Computed values

[r2SCAN] Sn2Co3PtSi2 (Pm): mean distance d_avg of the 8 nearest atoms from the Sn site = 2.665 angstrom
[PBE+D3(BJ)] SnP2 (P21/m): mean distance d_avg of the 8 nearest atoms from the Sn site = 3.063 angstrom